## Sb4Te2Se (R-3m, #166), (0001) surface plane
r²SCAN+D4 results
surface energy per unit area: 0.16 J/m^2